surface reaction CO(a) → C(a) + O(a) on the Mo(111) facet; rev-vdW-DF2; stretched C-O bond length in the TS geometry (bond breaking): 1.76 Å; TS imaginary mode frequency with a frozen slab (absolute value): 460 cm-1; net charge on the adsorbate at the saddle point (Bader partitioning): -1.73 e; zero-point energy correction to the forward activation energy: -0.05 eV
HCO* ⟶ CH* + O* at the Si-terminated (011) facet of IrSi (lattice constants b < a < c); rev-vdW-DF2; stretched C-O bond length in the TS geometry (bond breaking): 2.22 Å; TS imaginary mode frequency with a frozen slab (absolute value): 230 cm-1; net charge on the adsorbate at the saddle point (Bader partitioning): -1.37 e; zero-point energy correction to the forward activation energy: -0.08 eV
HCO(a) → CH(a) + O(a) on the Al-terminated (110) face of Al3Ti; rev-vdW-DF2; stretched C-O bond length in the TS geometry (bond breaking): 1.74 Å; TS imaginary mode frequency with a frozen slab (absolute value): 339 cm-1; net charge on the adsorbate at the saddle point (Bader partitioning): -2.17 e; zero-point energy correction to the forward activation energy: -0.03 eV
CH3C(CH3)(O)NC(CH3)N(a) → CH3C(CH3)NC(CH3)N(a) + O(a) on the Cu(111) facet; rev-vdW-DF2; stretched C-O bond length in the TS geometry (bond breaking): 2.05 Å; TS imaginary mode frequency with a frozen slab (absolute value): 291 cm-1; net charge on the adsorbate at the saddle point (Bader partitioning): -1.46 e; zero-point energy correction to the forward activation energy: -0.04 eV